Computed values

According to G0W0@ωB97X-D3(BJ)//ωB97X-D3(BJ), gaseous IrCp(CO) (name: carbonyl(cyclopentadienyl)iridium) (remark: not checked against measurements; a ground state's spin is unsure) has an IE of occupied level 7, numbered from the top with degenerate levels merged of 9.6 eV, an IE of occupied level 8, numbered from the top with degenerate levels merged of 10.1 eV, an IE of occupied level 9, numbered from the top with degenerate levels merged of 10.3 eV, an IE of occupied level 10, numbered from the top with degenerate levels merged of 10.7 eV, an IE of occupied level 11, numbered from the top with degenerate levels merged of 11.2 eV and an IE of occupied level 12, numbered from the top with degenerate levels merged of 13.7 eV.
According to G0W0@ωB97X-D3(BJ)//ωB97X-D3(BJ), gaseous HfCl4(SMe2) (name: tetrachloro(dimethyl sulfide)hafnium) (remark: not checked against measurements) has an IE of occupied level 7, numbered from the top with degenerate levels merged of 13.1 eV, an IE of occupied level 8, numbered from the top with degenerate levels merged of 13.9 eV, an IE of occupied level 9, numbered from the top with degenerate levels merged of 13.9 eV, an IE of occupied level 10, numbered from the top with degenerate levels merged of 15.4 eV, an IE of occupied level 11, numbered from the top with degenerate levels merged of 15.8 eV and an IE of occupied level 12, numbered from the top with degenerate levels merged of 16.4 eV.